DFT results

crystal	space group	system	theory	remark	electron affinity (EA) [eV]
Sb₄S₂SeTe₃	Cm	2D form, 1-layer slab	r2SCAN+D3(BJ)	doubtful	4.92
Pb₂SrO₂Cl₂	C2/m	2D form, 2-layer stack	r2SCAN+rVV10	-	3.19